Simulation summary

1. ThNCl [P4/nmm, no. 129]: r²SCAN incompressibility 89 GPa